Simulation summary

VTaC$_2$ (P3), Mo at the Ta position (site 3 of 3), sublattice concentration 1/9 / r2SCAN / average DOS within approximately ±0.4 eV of the Fermi level 0.454 states/eV per atom
Ti$_2$VN$_3$ (P2$_1$/m) / MGGAC / average DOS within approximately ±0.4 eV of the Fermi level 0.485 states/eV per atom
TiTa2W5 (I4/mmm) / r2SCAN / average DOS within approximately ±0.4 eV of the Fermi level 0.828 states/eV per atom
V2Ru3 (I4/mmm), neutral V vacancy, 25-atom cell / r2SCAN / average DOS within approximately ±0.4 eV of the Fermi level 0.730 states/eV per atom
ScAg5 (P4/mmm) / MS-PBEl / average DOS within approximately ±0.4 eV of the Fermi level 0.405 states/eV per atom
Cu3Au-type PdCu$_3$ / LDA (VWN) / average DOS within approximately ±0.4 eV of the Fermi level 0.406 states/eV per atom
Y2VIr2Rh (C2/m) / PBEsol / average DOS within approximately ±0.4 eV of the Fermi level 0.612 states/eV per atom / E$_{mix}$ (ref. Y$_2$VIr$_3$ and Y$_2$VRh$_3$, both R$\bar{3}$m) -4.461 meV/atom
Pd$_4$SeS$_7$ (R3) / r2SCAN / average DOS within approximately ±0.4 eV of the Fermi level 0.567 states/eV per atom